Computed values

elementary step SiCl2OCH(CH3)2* → CH3CH(CH3)O* + SiCl2* on Ti5Si3(0001) with mixed Si/Ti termination | rev-vdW-DF2 (remark: the program warned about an electronic state; the barrier may be too low, as DFT didn't follow the whole path) | O-Si bond length in the transition state (breaking bond) 2.50 Å | magnitude of the TS imaginary frequency with the slab atoms held fixed 121 1/cm | net Bader charge on the adsorbate in the activated complex -1.10 e | ZPE correction to the forward barrier -0.04 eV